| Formula | Symmetry | Case | Theory | Remark | Result |
|---|---|---|---|---|---|
| initially clean m-HfO2(001) with 2.8 HBr/nm² adsorbed (rearranged structure) | - | 1.05 nm² cell | r2SCAN+rVV10 | - | Q_Bader (mean, before modification) of surface O that ends up bonded to 1 added H -1.28 e; avg. Bader partial charge, surface O carrying 1 added H, after modification -1.32 e; pre-modification average O–Hf back-bond distance (bonds that remain unbroken) at surface O sites that bind 1 added H 1.975 Å; avg. O-Hf back bond length, modified surface, intact bonds, surface O with 1 added H 2.126 Å |
| HfO2-on-GaAs heterostructure with (110) substrate orientation | - | mean line of the regular As atoms inside the GaAs in a stack | PBEsol ΔSCF on HSE06 geometries | one small model of the interface | As 3d core-level shift vs. AsH3 gas (solid BE from the GaAs VBM, gas BE from the vacuum level) -7.93 eV |
| proton forming a bond with one O atom in the 180° (21-30) domain wall of wurtzite-structured ZnO | - | an IDB* with a kink every 2½ cells, whose step moves those kinks, charge +1, one defect per 89 Å² of wall | r2SCAN+rVV10 | not checked against measurements | clean-wall barrier for an equal wall area 0.491 eV |
| electron-attachment-induced fragmentation of vapor-phase SiBr2 into SiBr⁻ and neutral Br | - | - | ωB97M-V//ωB97X-D3(BJ) | not checked against measurements | 0 K thermochemical threshold energy 2.46 eV |
| 4H-SiC | P63mc | palladium interstitial defect (Pd(i)) | r2SCAN with HSE06 band edges | a lower state may be missing; such peaks were too low in GaN | Eem (radiative e⁻ capture, initial charge +1) 1.61 eV |
| CH3F on clean Mo(110) | - | coverage 0.89 per nm², intact | vdW-DF2 | the same calculation in r2SCAN+rVV10 missed its lab check | binding energy to the surface (negative if bound) -0.31 eV |
| N on O's site in amorphous In-Ga oxide (In:Ga = 2:1) | - | charge -1, as a nitride ion, with N bonded to In at 2.12 Å, In at 2.13 Å, In at 2.14 Å, In at 2.16 Å | r2SCAN | a learned potential made the glass | highest local vibrational mode frequency of the defect (harmonic, frozen host) 640 1/cm; AIM charge q(N) of that atom -1.51 e |
| TiB2 | P6/mmm | Co dissolved, rich limits set by the pure elements or spontaneous vacancies, ignoring other compounds | optB86b-vdW on r2SCAN geometries | the same calculation in r2SCAN missed its lab check; may not be converged with the cell's size; this route is in doubt | equilibrium Ea for Ti-vacancy-assisted diffusion from the ground-state site, Ti-rich 12.35 eV; activation energy for Ti-vacancy-mediated diffusion at equilibrium under B-rich conditions, referenced to the most stable site 6.78 eV |
| atomic N adsorbed on θ-TaN(0001), with a full layer of NH in the places of the next N | - | coverage 1.12 per nm² | r2SCAN+rVV10 | not checked against measurements; an idealized termination; a bond of the surface opens | binding energy to the surface (negative if bound) -3.42 eV; E_ads (vs. ½ N2) 1.37 eV |
| amorphous InGaZnO4 | - | Zn atom (bonded to 4 O; 3.07 Å from the defect) at an O vacancy holding one H (charge -1; as H on metal; the missing O was bonded to 2 In and 2 Zn; nearest metals Zn at 1.6 Å, Zn at 2.2 Å, In at 2.3 Å, In at 2.6 Å and Zn at 3.1 Å) | HSE06 on r2SCAN geometries | such values missed their lab check; a learned potential made the glass; it may ionize in a larger cell; metals trap two of the electrons, and in HSE06 such forms are almost never as stable as charge +1; includes a lasting rearrangement of the glass | ⁶⁷Zn quadrupolar coupling constant C_Q 24.9 MHz |
| atomic H adsorbed on Al/Sc-terminated Al3Sc(111) precovered with 6.9 H per nm² | - | 2.03 nm² cell | RPBE//rev-vdW-DF2 | the same calculation in rev-vdW-DF2 missed its lab check on clean surfaces; the search may have missed a lower arrangement of the layer | reaction energy of formation from gaseous H2 -0.05 eV |
| bare TiN(100) | - | surface N atom (bonded to 5 Ti; level with the surface's top heavy atom; one of 13 alike) | RPBE ΔSCF on r2SCAN+rVV10 geometries | its lab check passed, but had no case like this | Fermi-referenced N 1s XPS binding energy calibrated to a single measured peak 396.82 eV; binding energy offset of the nitrogen 1s photoemission peak from the substrate's own peak -0.39 eV |
| alpha-As2Te3 | C2/m | magnesium substituting for arsenic (MgAs), on the 4i site with 6 Te neighbours at a mean 2.88 Å | HSE06 | this method missed its lab check | most positive stable charge 0.00 e; lowest stable charge state -1 e |
| abstraction HfF4(g) + H(g) → HfF3(g) + HF(g) | - | - | ωB97X-D3(BJ) | - | q_Hirshfeld(Hf) in product 1 0.85 e; length of the newly formed H–F bond in the second product 0.93 Å; second-product Mayer bond order for the newly created H–F bond 0.97 |
| amorphous Ga2O3 | - | O atom (bonded to 3 Ga; 2.41 Å from the defect) at an O vacancy (charge 0; the missing O was bonded to 4 Ga; nearest metals Ga at 1.4 Å, Ga at 2.0 Å, Ga at 2.1 Å, Ga at 2.2 Å and Ga at 3.4 Å) | HSE06 on r2SCAN geometries | such values missed their lab check; a learned potential made the glass | ¹⁷O NMR quadrupolar coupling parameter C_Q 5.86 MHz |
| Si(110) surface with all other surface sites capped by H | - | reaction B2H6(g) → BH3* + BH3(g) (dissociative adsorption) at two bonded surface atoms (bare Si and bare Si), 1.25 nm² cell | HSE06-D3(BJ)//r2SCAN+rVV10 | r2SCAN+rVV10 missed its lab check on barriers; the products lie above the transition state; the saddle covers only part of the step | ΔE‡ (from the adsorbed state) 0.30 eV; ETS relative to separated reactants -0.12 eV; ΔE‡_overall, largest rise from any state to a subsequent one, desorption step included 0.68 eV |
| the gas-phase dissociation WSF3⁺ → WF3⁺ + S | - | - | ωB97M-V//ωB97X-D3(BJ) | not checked against measurements; a ground state's spin is unsure; spin-contaminated | reaction energy for dissociation at 0 K 5.10 eV |
| MoSi2 | I4/mmm | C11b structure, in compression along [001], other stresses relaxed | r2SCAN | past the first instability in r2SCAN | min. Mo-Si distance at max. stress (neighbors defined at zero strain) 1.84 Å; maximum Mo–Si bond length at peak stress (bonds as defined in the unstrained crystal) 2.67 Å; shortest Si–Si bond length at peak stress among bonds present in the unstrained crystal 1.78 Å; maximum Si-Si distance at maximum stress among pairs that are neighbors at zero strain 2.69 Å |
| amorphous In-Ga-Zn oxide (In:Ga:Zn = 3:2:1) | - | O atom (bonded to 2 In and 1 Zn at 1.95 to 2.16 Å), defect-free, quenched sample 2 | r2SCAN | such values missed their lab check; a learned potential made the glass | ¹⁷O NMR quadrupolar coupling parameter C_Q 3.13 MHz; quadrupole asymmetry parameter η 0.71 |
| Ge-doped ZnO (P63mc, 2.78% of Zn sites substituted, 1.2×10²¹ cm⁻³) | - | periodic array of neutral dopants, at the undoped r2SCAN lattice, no spin-orbit coupling | HSE06 on r2SCAN geometries | this method missed its lab check; the Fermi level is uncertain | EF − EV 3.903 eV; blue shift of the absorption edge 1.613 eV |
| single Ti atom on suspended single-layer InSe with one V_Se in the top face | - | - | rev-vdW-DF2 on r2SCAN+rVV10 geometries | not checked against measurements; leaving the opening costs more; a lower state that displaces an atom of the sheet isn't counted | through-plane migration barrier across the sheet from the deepest site 1.64 eV |
| bare C54-TiSi2(001) | - | surface Ti atom (bonded to 2 H and 8 Si, and to B of the adsorbate; 0.1 Å above the adsorbate-free surface's top heavy atom) beside reacted B2H6 (rearranged), coverage 0.64 per nm² | RPBE ΔSCF on r2SCAN+rVV10 geometries | its lab check passed, but had no case like this; the thin slab distorts; the surface is metastable, as it has a lower form; its calibration, in a metal, may not carry over; other products may be lower | Fermi-referenced Ti 2p3/2 XPS binding energy calibrated to a single measured peak 454.11 eV |
| loss of one Cl atom from adsorbed SiClOH to the surface, forming SiOH* and Cl*, on Si-terminated Mo3Si(110) | - | - | RPBE//rev-vdW-DF2 | not checked against measurements | reaction energy with each species adsorbed separately 0.06 eV |
| isolated K⁰–Bi⁰ atom pair | - | lowest electronic state found, the interaction energy over the bare nuclei's repulsion | scalar-relativistic r2SCAN | not checked against measurements | screening function φ(0.3 Å) 0.120; screening function φ(0.35 Å) 0.0942; screening function φ(0.4 Å) 0.0746; screening function φ(0.45 Å) 0.0597; screening function φ(0.5 Å) 0.0486; screening function φ(0.6 Å) 0.0335 |
| amorphous In-Ga-Zn-O (In:Ga:Zn = 2:2:1) | - | In atom (bonded to 6 O; 3.38 Å from the defect) at interstitial H (charge +1; as a hydroxyl; nearest metals Ga at 2.3 Å, Ga at 2.5 Å, Ga at 2.5 Å, In at 2.6 Å and Zn at 3.0 Å) | LAK on r2SCAN geometries | such values missed their lab check, which had only other elements; a learned potential made the glass | indium-115 quadrupolar coupling C_Q -196 MHz |
| PbS | Fm-3m | (110) slab, 16.9 Å slab, relaxed in the 1×1 cell, cut between atomic planes 2.11 Å apart, with Pb and S outermost on both sides, for the S atom 0.13 Å below the outermost atom | r2SCAN | may depend on the slab's thickness | outward displacement from the ideal bulk position -0.21 Å; lateral atomic relaxation from the bulk-truncated position 0.19 Å; q_Bader -1.00 e; closest S-Pb contact 2.69 Å |
| diamond-cubic Ge | Fd-3m | P migration by the interstitial mechanism, path: the lowest for long-range travel, charge +1 | r2SCAN | - | migration energy 0.39 eV |
| Ca and Hf co-doped wurtzite AlN (4.17% and 4.17% of cation sites, respectively) | - | stress-free, one quasi-random Al44Ca2Hf2N48 cell, single domain | r2SCAN | not checked against measurements | piezoelectric coefficient e33 1.67 C m⁻²; piezoelectric coefficient e31 -0.60 C m⁻²; piezoelectric coefficient e15 -0.31 C m⁻²; e31,f -1.18 C m⁻² |
| molecular N2 at an interstitial site in a-Ga-Zn-O (Ga:Zn atomic ratio 1:5) | - | at a site beside a void where it rests at charge 0 as an N2 molecule, with N bonded to no metal, and N bonded to Zn at 2.37 Å, Fermi level at the conduction band minimum, against N2 gas | HISS | a learned potential made the glass; not checked against measurements; without dispersion; one site in one model | energy of formation for charge state 0 1.59 eV |
| amorphous SiOCN with 11 at.% H (Si40O40N18C10H14 model) | - | one NO molecule | PBE0-D3(BJ) on r2SCAN+rVV10 geometries | not checked against measurements; the glass is a bond-switching model; the search can miss sites where the gas takes an electron or reacts; in some cells the top is approximate, as no saddle converged, or the gas only turns or shifts at the saddle | median of ETS − E_gas for permeation over 5 cells (TS: highest point of the easiest path through the glass, gas: free-gas reference state) 0.53 eV; activation energy for diffusion, from the most stable site to the top of the easiest path through the glass (median of 5 cells) 0.86 eV |
| porous organosilicate glass (SiCOH) with a CH3:Si ratio of 2:3 (Si27C18O45H54 model) | - | reaction Si-O + NH3 → Si-NH2 + H-O of one molecule with one Si-O bond, at one 1.63 Å bond picked as typical, with the attacked Si bonded to 4 O, and the leaving O to 2 Si at an angle of 137° to the bond | rev-vdW-DF2 on r2SCAN+rVV10 geometries | barely checked against measurements; the glass is a bond-switching model; probably about 0.2 eV too low, to judge by coupled cluster on molecules | reaction barrier measured from the free molecule and the empty glass 1.43 eV; activation barrier ΔE‡ referenced to the molecule's most stable precursor state at the bond 1.09 eV |
| NiSi2 | Fm-3m | Ni randomly substituted for Si, 5.8 per 100 lattice sites, or 9% of the Si sites, atoms at rest, averaged over directions | PBEsol + Kubo-Greenwood | not checked against measurements; over 15% unsure, as the sampled cells differ | residual resistivity ρ0 53.1 uOhm cm; specific residual resistivity of the defects ρ0/c 9.2 μΩ cm per % of sites |